First-principles data

Within DFT (PBEsol), Pt7ZrSi5Ge3 (Pm) is found to have a volume of 15.8 Å³ per atom.
Within PBE0@PBE, SnGeO2 (P4/nmm) (+3% axial strain along [110] at fixed cross-section) is found to have a calculated smallest direct gap of 3.247 eV.
VMoSe4 (P-6m2) (-1.5% (0001) biaxial strain) was studied in rev-vdW-DF2, where its volume equals 19.8 Å³ per atom.
Ti2ZrPb3O9 (P4mm) (+1% uniaxial deformation along [001]) was studied in DFT-LDA, where its hole mass (harmonic mean over directions) equals 0.479 m_e.
AlGa2N3 (P3m1) (-1.5% (0001) biaxial strain) was studied in DFT (PBEsol), where its strain normal to the (0001) plane equals 0.759 %.
ZnPbSeTe (R3m) was studied in DFT (PBEsol), where its calculated band gap equals 0.00 eV.
Mg2Au3Zn (R-3m) was studied in MACE-MPA-0 (machine-learned potential), where its elastic constant C44 equals 20.70 GPa.
Within DFT (PBE), Al2AgCo (P4/mmm) (-3% (001) biaxial strain) is found to have a calculated band gap of 0.00 eV.
Ga4N (Pm-3m) (on the lattice of Fe4N) was studied in DFT (PBEsol), where its density of states within about 0.2 eV of the Fermi level equals 0.332 states/eV per atom.
Within HSEsol, TiSiO4 (F-43m) is found to have a calculated band gap of 5.84 eV.
Ti2PbSrO6 (I-42m) was studied in AM05 (remark: doubtful: it includes the strain energy of another functional's geometry), where its energy of formation equals -2.93 eV per atom.
Within PBE+D3(BJ), AlB3N4 (Pmm2) (2 GPa) is found to have a volume of 9.7 Å³ per atom.